crystal, space group, case, method, energy relative to the unstrained cell [meV/atom], "uniaxial stress, positive in tension [GPa]"
open-framework Si (Si24), Cmcm, +1.6% uniaxial strain along [001], PET-OMat-S (machine-learned potential), 2.067, 1.904